First-principles data

cubic Tl3VSe4 (I-43m, No. 217) | HSE06 | calculated smallest valence-to-conduction band separation at the same k-point 2.38 eV
cubic Fe2AlSi (Fm-3m, No. 225) | r2SCAN | mass density 6.48 g/cm³ | E_hull (compound itself excluded from the hull) 31 meV per atom | cohesive energy per atom 4.64 eV atom⁻¹ | total density of states (TDOS) at E_F 0.63 per eV per atom
orthorhombic LiBaMg (Cmcm, No. 63) | r2SCAN | atomic volume 34.4 Å3/atom
K4HgO3 (C2/m) | r2SCAN | ε_∞ (r2SCAN) 3.12
trigonal K2TeO3 (P31m, No. 157) | PBEsol, harmonic | PBEsol frequency of the lowest zone-center optical mode (imaginary given as negative) 60 cm⁻¹ | highest zone-centre vibrational frequency in PBEsol neglecting LO–TO splitting 701 cm⁻¹ | lowest phonon frequency at cell-doubling q-points (PBEsol, negative if imaginary) 45 cm⁻¹ | PBEsol frequency of the most unstable phonon mode (negative, or 0 if no mode is unstable) 0 cm⁻¹ | PBEsol highest phonon frequency ω_max 722 cm⁻¹ | ⟨ω_ph⟩ from PBEsol 237 cm⁻¹
rhombohedral Pd5Ag2ZnSn2 (R-3m, No. 166) | r2SCAN | net magnetization 0.00 μB per atom
tetragonal Sr2Co2NiSi5 (P4mm, No. 99) | r2SCAN (remark: the magnetic order is undecided) | net magnetization 0.00 μB per atom
hexagonal CaGaGe (P63/mmc, No. 194) | r²SCAN+rVV10 | net magnetization 0.00 μB per atom
BaCrO3 (P63/mmc) | r²SCAN+rVV10 | mass density 5.85 g/cm³ | cohesive energy per atom 5.59 eV atom⁻¹ | total density of states (TDOS) at E_F 0.45 per eV per atom
monoclinic Ca2CrTaO6 (P21/c, No. 14) | r²SCAN+U | calculated band-gap energy 2.84 eV
cubic Rb2TlGaF6 (Fm-3m, No. 225) | HSE06 | calculated band-gap energy 5.69 eV
orthorhombic Tl2Cu2SnS4 (Ibam, No. 72), compare: mixture | RPBE against the same mixture | E_RPBE(compound) − E_RPBE(competing-phase mixture) 55 meV per atom
NiZr4S8 (P3m1), double counting: fixed, kelvin: 300 | PBEsol+DMFT at 300 K with a fixed double counting | smaller of the magnetic-ion shares of the valence and conduction band edge states in DMFT, taken as 0 when no gap exists or a wide band sets it 0.0 %
NH4GeBr3 (R3m) | r²SCAN+D4 | atomic volume 19.8 Å3/atom
monoclinic SO3 (Cc, No. 9) | r²SCAN+rVV10 | formation energy from the elements -1.15 eV atom⁻¹; vs observed: SO3 (beta, P21/c): formation enthalpy = -454.51 kJ/mol
fergusonite-type NdTaO4 | HSE06 (remark: 4f levels left out) | calculated smallest valence-to-conduction band separation at the same k-point 6.00 eV
monoclinic Na2WCl6 (P21/c, No. 14) | a test of r²SCAN+rVV10's magnetic order (no splitting calculated) | average altermagnetic spin splitting (HSE06) 0.000 eV
tetragonal Li3Ga4 (P-4m2, No. 115) | r2SCAN | modulus of elasticity in shear 42 GPa | elastic modulus (E) 98 GPa
orthorhombic La2Ru3Ge5 (Ibam, No. 72) | r2SCAN | formation energy from the elements -0.68 eV atom⁻¹
orthorhombic Ho3Pd4Ge4 (Immm, No. 71) | PBE | modulus of elasticity in shear 58 GPa | elastic modulus (E) 149 GPa
monoclinic K3CuO2I (P21/m, No. 11) | r2SCAN | calculated smallest valence-to-conduction band separation at the same k-point 0.11 eV
rhombohedral Ra2ThSbO6 (R-3, No. 148) | r2SCAN | net magnetization 0.00 μB per atom
hexagonal Gd2TlN (P63/mmc, No. 194) | r2SCAN | site magnetic moment (max.) 7.08 μ_B | magnetization 0.00 T | unsigned degree of spin polarisation at E_F 0.0 % | E(lowest non-FM order) − E(FM) -30 meV per magnetic atom
CaTiO3 (Fd-3m) | r2SCAN | calculated band-gap energy 0.20 eV; vs observed: CaTiO3 (pyrochlore, Fd-3m): optical gap = 3.3 eV (film, indirect allowed fit, optical transmittance)
triclinic YMn2O4 (P-1, No. 2) | r2SCAN | site magnetic moment (max.) 3.98 μ_B | magnetization 0.00 T | E(lowest non-FM order) − E(FM) -43 meV per magnetic atom
tetragonal SmRh2Ge2 (I4/mmm, No. 139) | r2SCAN | mass density 9.37 g/cm³ | E_hull (compound itself excluded from the hull) -71 meV per atom | total density of states (TDOS) at E_F 0.52 per eV per atom
KBaSb (P63/mmc) | HSE06's gap, shifted by Allen-Heine-Cardona theory (PBEsol) and a learned potential's expansion (of a structure that only it relaxed) | calculated energy gap (T = 300 K) 0.83 eV
hexagonal Mg2Cu4ZnPb (P63/mmc, No. 194) | r2SCAN | modulus of elasticity in shear 31 GPa | elastic modulus (E) 83 GPa
tetragonal LiSiBO4 (I-4, No. 82) | r2SCAN | calculated smallest valence-to-conduction band separation at the same k-point 7.88 eV
Na2LiPt3 (R-3m) | PBE | atomic volume 17.8 Å3/atom
monoclinic CuCoO2(OH)2 (Pm, No. 6) | r²SCAN+rVV10 | mass density 5.43 g/cm³ | E_hull (compound itself excluded from the hull) -6 meV per atom | cohesive energy per atom 4.21 eV atom⁻¹
C49 TiGe2 | PBE | net magnetization 0.00 μB per atom